Calculated properties

PET-OMat-S (machine-learned potential) run on CuPt-ordered In2PAs, neutral P self-interstitial, 28-atom cell, μi = μi(pure element) finished: E_f = 2.28 eV
r²SCAN+D3(BJ) run on 2H-WS2 (space group P63/mmc), neutral S vacancy, under +2.4% of biaxial strain in the (0001) plane, 24-atom cell, W-rich finished: E_f = 2.38 eV
r2SCAN run on MnP-type palladium monogermanide, neutral B at an interstitial site, germanium-rich, 32 atoms/cell finished: E_f = 2.72 eV
PBE+D3(BJ) run on WNb3S7Se (space group P3m1), neutral S vacancy (site 3 of 7), 36-atom cell, from the pure elements finished: E_f = 2.79 eV